Computed values

[DFT-r2SCAN] Zr2TiInO [P4/mmm]: interband part of Im ε(ω) at a photon energy of 0.5 eV = 57, interband part of Im ε(ω) at a photon energy of 0.75 eV = 43, interband part of Im ε(ω) at a photon energy of 1 eV = 36, interband part of Im ε(ω) at a photon energy of 1.25 eV = 26, interband part of Im ε(ω) at a photon energy of 1.5 eV = 24, interband part of Im ε(ω) at a photon energy of 2 eV = 25
[DFT-r2SCAN] Cu3 In1 Pd4 [I4/mmm]: CIELAB lightness = 82, a* = 0.00, b* (CIELAB color) = 4, C*_ab = 4
[r2SCAN+rVV10 shifted to the HSE06 gap] C₁₄H₈N₂O₆U [P1̄]: principal refractive index at 589 nm (56° from a) = 1.60, principal refractive index at 589 nm (46° from a) = 1.99, RI at 589 nm (vibration direction 47° from b) = 2.48
[DFT-r2SCAN] AgGa2 [P-3m1]: main component V_zz of the EFG tensor at Ag = -3.22 ×10²¹ V/m², EFG asymmetry parameter η at the Ag site = 0.01, main component V_zz of the EFG tensor at Ga = -6.11 ×10²¹ V/m², EFG asymmetry parameter η at the Ga site = 0.00, magnitude of C_Q(Ga) = 25.3 MHz, highest NQR transition frequency for Ga = 12.6 MHz
[r2SCAN+rVV10] I1 La2 Zn2 [R3̄m]: 5d-projected electron count per La site in the occupied bands = 2.6, centroid of the occupied La 5d PDOS (E_F = 0) = -1.92 eV, 4f-projected electron count per La site in the occupied bands = 0.2, centroid of the occupied La 4f PDOS (E_F = 0) = -1.48 eV, 3d-projected electron count per Zn site in the occupied bands = 9.9, centroid of the occupied Zn 3d PDOS (E_F = 0) = -7.18 eV
[DFT-r2SCAN] In4 Pt2 Sr1 [Pnma]: E_form = -0.70 eV per atom
[r2SCAN+rVV10] Ba3AsN [Pnma]: hole effective mass along b = 0.60 mₑ, a-axis hole effective mass = 0.96 mₑ, effective mass of holes in the c direction = 0.99 mₑ
[DFT-r2SCAN] Ag4 Ba1 Mg8 [I4/mmm]: interband part of Im ε(ω) at a photon energy of 0.5 eV = 150, interband part of Im ε(ω) at a photon energy of 0.75 eV = 68, interband part of Im ε(ω) at a photon energy of 1 eV = 31, interband part of Im ε(ω) at a photon energy of 1.25 eV = 18, interband part of Im ε(ω) at a photon energy of 1.5 eV = 15, interband part of Im ε(ω) at a photon energy of 2 eV = 9.3
[r2SCAN+rVV10] As1 Ca3 Sb1 [Pmmn]: 4p-projected electron count per As site in the occupied bands = 5.0, As 4p-band center vs. VBM (occupied states) = -1.62 eV
[r2SCAN+rVV10] Na3TlAs2 [Ibam]: VB1–VB2 splitting = 0.00 eV
[r2SCAN+rVV10] MgHgSe2 [Pna21]: average Bader charge of Mg = 1.65 e, average Bader charge of Hg = 0.45 e, average Bader charge of Se = -1.05 e
[DFT-r2SCAN] magnesium silicon diphosphide (MgSiP₂) [Pna2₁]: average Bader charge of Mg = 1.62 e, average Bader charge of Si = 2.14 e, average Bader charge of P = -1.88 e
[DFT-r2SCAN] Hf4 N1 O1 [P2₁/c]: main component V_zz of the EFG tensor at O = 0.92 ×10²¹ V/m², EFG asymmetry parameter η at the O site = 0.83, magnitude of C_Q(O) = 0.572 MHz, highest NQR transition frequency for O = 0.156 MHz, main component V_zz of the EFG tensor at N = -0.53 ×10²¹ V/m², EFG asymmetry parameter η at the N site = 0.72
[DFT-r2SCAN] Hg2 Li3 Tl1 [P4/mmm]: interband part of Im ε(ω) at a photon energy of 3 eV = 4.3, interband part of Im ε(ω) at a photon energy of 5 eV = 2.0
[DFT-r2SCAN] UZrPN2 [P3m1]: total DOS at the Fermi energy calculated with SOC = 0.32 per eV per atom
[r2SCAN+rVV10] O1 Si1 Sr3 [Imma]: convex hull distance ΔE_hull = 0.0 meV per atom, atomisation energy per atom = 4.23 eV per atom, calculated density = 4.03 g/cm^3